Simulation summary

lone Mo adatom at a square-microfaceted A step on Zr(0001) / PBEsol / minimum Zr distance at the step's foot: 2.56 Å / Hirshfeld local magnetic moment magnitude at the bottom of the step: 0.00 Bohr magnetons